DFT results

| Formula | Case | Theory | Remark | Result |
|---|---|---|---|---|
| Cl-covered GaN(0001), θ = 0.75 per top Ga atom | one impact of a neutral 50 eV Ar atom, incident along the surface normal, path 1.65 Å from Cl at 1.8 Å above the top and 1.91 Å from Cl at 1.8 Å above the top, substrate at 0 K, depths relative to the highest host atom, positive downward | r²SCAN molecular dynamics | one trajectory, not a mean | projectile depth d(t = 29.9 fs) -1.19 Å; projectile depth d(t = 56.2 fs) -1.79 Å; projectile depth d(t = 101.9 fs) -2.99 Å; projectile depth d(t = 166.7 fs) -4.85 Å; projectile depth d(t = 206 fs) -6.06 Å |
| slab of Si0.5Ge0.5(100)-(2×1) with one Cl at each end of every surface dimer | one impact of a neutral 15 eV Ar atom, incidence 0° from the normal, target 0.1 Å from the outermost atom, Cl, straight path 0.10 Å from Cl elevated 2.0 Å above the top and 0.75 Å from Ge at the top, T_slab = 0 K, depth counted down from the host's highest atom, negative above | r²SCAN molecular dynamics | one trajectory, not a mean | projectile depth d(t = 81 fs) -4.19 Å |
| monolayer of WSe2 | one impact of a neutral 35 eV Ar atom, incident along the normal, aimed at a point 0.1 Å from the middle of the widest gap between the top atoms, on a line that passes 1.81 Å from Se at the top and 1.94 Å from Se at the top, slab at 0 K, depths below the host's highest atom, negative above it | r²SCAN molecular dynamics | one trajectory, not a mean | projectile depth d(t = 28.4 fs) -0.20 Å; projectile depth d(t = 36.9 fs) 0.44 Å; projectile depth d(t = 83.9 fs) 2.41 Å; projectile depth d(t = 186 fs) 2.66 Å; projectile depth d(t = 237.3 fs) 5.28 Å; projectile depth d(t = 265.1 fs) 7.24 Å |
| clean TiN(100) | one impact of a neutral 50 eV Ar atom, incident at 75° from the normal, on a line that passes 1.63 Å from N at the top and 1.45 Å from Ti 0.2 Å below the top, slab at 0 K, depths below the host's highest atom, negative above it | r²SCAN molecular dynamics | one trajectory, not a mean | projectile depth d(t = 0.8 fs) -4.10 Å; projectile depth d(t = 5 fs) -3.93 Å; projectile depth d(t = 9.2 fs) -3.76 Å; projectile depth d(t = 13.4 fs) -3.60 Å; projectile depth d(t = 17.6 fs) -3.43 Å; projectile depth d(t = 21.8 fs) -3.26 Å |
| fluorinated monoclinic HfO2(-111), with 18.3 F per nm², after adding 3.1 HF per nm² | one impact of a neutral 25 eV Ar atom, polar angle 0°, aim 0.1 Å from highest Hf, trajectory clearing F at 1.7 Å above the top by 0.82 Å and Hf at the top by 0.10 Å, T_slab = 0 K, depth origin at the host's highest atom, positive downward | r²SCAN molecular dynamics | one trajectory, not a mean | projectile depth d(t = 53 fs) -1.62 Å; projectile depth d(t = 64.9 fs) -1.77 Å; projectile depth d(t = 76.9 fs) -1.97 Å; projectile depth d(t = 88.9 fs) -2.17 Å |
| reorganized amorphous Si3N4 network with fluorine and NH present | one impact of a neutral 50 eV Ar atom, incident at 75° from the normal, on a line that passes 0.80 Å from H 0.7 Å above the top and 1.53 Å from N at the top, slab at 0 K, depths below the host's highest atom, negative above it | r²SCAN molecular dynamics | one trajectory, not a mean; a learned potential made the glass | projectile depth d(t = 27.3 fs) -1.48 Å; projectile depth d(t = 31.9 fs) -1.49 Å; projectile depth d(t = 41.2 fs) -1.53 Å; projectile depth d(t = 54.8 fs) -1.66 Å; projectile depth d(t = 67.2 fs) -2.20 Å; projectile depth d(t = 78.4 fs) -2.78 Å |
| Si(110) surface with every top-layer atom capped by a single H | one impact of a neutral 25 eV Ar atom, polar angle 0°, aim 0.1 Å from highest Si, trajectory clearing H at 1.2 Å above the top by 0.91 Å and Si at the top by 0.10 Å, T_slab = 0 K, depth origin at the host's highest atom, positive downward | r²SCAN molecular dynamics | one trajectory, not a mean | projectile depth d(t = 1.2 fs) -4.04 Å; projectile depth d(t = 7.1 fs) -3.39 Å; projectile depth d(t = 13.1 fs) -2.74 Å; projectile depth d(t = 19.7 fs) -2.05 Å; projectile depth d(t = 26.9 fs) -1.41 Å; projectile depth d(t = 28.4 fs) -1.31 Å |
| adsorbate-free Cu(111) | one impact of a neutral 25 eV Kr atom, target at 0 K, bombarded at normal incidence, line of incidence 0.71 and 1.90 Å from two Cu atoms in the top surface plane, depth zero at the highest host atom, negative on the vacuum side | r²SCAN molecular dynamics | one trajectory, not a mean | projectile depth d(t = 54.4 fs) -0.87 Å; projectile depth d(t = 95.3 fs) -0.84 Å; projectile depth d(t = 175.7 fs) -1.96 Å; projectile depth d(t = 247.4 fs) -3.21 Å; projectile depth d(t = 285.3 fs) -3.88 Å; projectile depth d(t = 355.7 fs) -5.11 Å |
| adsorbate-free Ru(0001) | one impact of a neutral 75 eV Ar atom, 0° off-normal, 0 K slab, initial line of flight 0.77 Å from Ru in the top layer and 1.30 Å from Ru at z = 2.0 Å, depth z positive into the slab from the outermost host atom | r²SCAN molecular dynamics | one trajectory, not a mean | projectile depth d(t = 0.7 fs) -4.02 Å; projectile depth d(t = 4.1 fs) -3.37 Å; projectile depth d(t = 7.5 fs) -2.72 Å; projectile depth d(t = 10.9 fs) -2.07 Å; projectile depth d(t = 14.5 fs) -1.42 Å; projectile depth d(t = 17.7 fs) -0.93 Å |
| α-cristobalite SiO2(101) with 4.9 F per nm² | one impact of a neutral 25 eV Ar atom, incident along the normal, aimed at a point 0.1 Å from the highest Si atom, on a line that passes 0.72 Å from F 1.3 Å above the top and 0.10 Å from Si 0.1 Å below the top, slab at 0 K, depths below the host's highest atom, negative above it | r²SCAN molecular dynamics | one trajectory, not a mean | projectile depth d(t = 68.2 fs) -1.31 Å; projectile depth d(t = 111.5 fs) -1.79 Å; projectile depth d(t = 155.4 fs) -2.36 Å; projectile depth d(t = 176.4 fs) -2.68 Å; projectile depth d(t = 219.1 fs) -3.36 Å |